DFT results

PET-OMAD-S (machine-learned potential) predicts that the (101) surface of Y4ScAg5 [P4/mmm] (10.3 Å film) has a surface energy of 1.3 J/m2. WC predicts that a neutral vacant Pt site (site 2 of 4) in GaMg2Pt9 [P4/mmm] (24-atom simulation cell) has a density of states within about 0.4 eV of the Fermi level of 0.701 states/eV per atom. LDA gives Ge-site In in GeRu4Si3 [P4/mmm] (substitution level 1/4) a density of states within about 0.4 eV of the Fermi level of 0.235 states/eV per atom. LDA gives a neutral Cd vacancy (next to 4 S) in Pb3Cd3S4Se2 [Cm] (36-atom cell, from the pure elements) a formation energy of 2.0 eV. PBEsol predicts that CaPt2GeSi [P4/nmm] has a formation energy of -0.9 eV/atom. r2SCAN predicts that Hf-site Sc in hexagonal Laves phase Fe2Hf (substitution level 1/12) has a density of states within about 0.4 eV of the Fermi level of 0.495 states/eV per atom, a spin polarisation near the Fermi level of -2.30 %, a net spin moment of the cell of 41.76 μB and a largest spin moment on one atom of 2.322 μB. HISS gives the (10-11) surface plane of Ba2H2Se [P-3m1] (17.3 Å slab) an ionization potential of 3.6 eV. r2SCAN predicts that O2ScY [R-3m] has a lattice constant a of 3.558 Å, a lattice constant c of 18.29 Å, a density of 4.122 g/cm³, a mean distance to the nearest neighbour of 2.085 Å and a shortest distance between two atoms of 2.014 Å. r2SCAN gives Ta-site Sn in D022 Al3Ta [I4/mmm] (substitution level 1/9) a density of states within about 0.4 eV of the Fermi level of 0.269 states/eV per atom. r2SCAN predicts that the (11-20) surface plane of Ba2S3Y [P-3m1] (12.5 Å slab) has a surface energy of 0.8 J/m2. SevenNet-0 (machine-learned potential) gives N-site S in CNSc3Sn [P-3m1] (substitution level 1/6) a substitution energy of 0.0 eV. HSE06 predicts that Zr substituting for Ta in Ta2MoMn [P4/mmm] (1 in 16) has a substitution energy of 0.8 eV. r2SCAN predicts that As2Ga5P2Sb [Cm] has a hole mass (harmonic mean over directions) of 0.152 m_e. HSE06 gives the (100) surface plane of O2Sr [Cmcm] (7.7 Å slab) a calculated smallest direct gap of 3.914 eV. r2SCAN predicts that a slab cut parallel to the (11-20) plane of AgGaZn (approximately 9 Å thick, with Cu on the outermost Ag sites) has a calculated band gap of 0.0 eV. HISS gives the (101) surface plane of Ga2MoNb2 [P4/mbm] (9.3 Å slab) a density of states within about 0.2 eV of the Fermi level of 0.446 states/eV per atom.